Calculated properties

near-interface O vacancy at the nitrided SiO2/Si(001) interface, interface 1, depth 2.7 Å into a-SiO2, 2 silicon neighbors by DFT (r2SCAN) (remark: one site in one model; one charge is only metastable; the same calculation in HSE06 missed its lab check) => thermodynamic transition level ε(+2/+1) relative to the Si valence band maximum -1.36 eV, thermodynamic transition level ε(+2/0) relative to the Si valence band maximum -1.59 eV, thermodynamic transition level ε(+1/0) relative to the Si valence band maximum -1.83 eV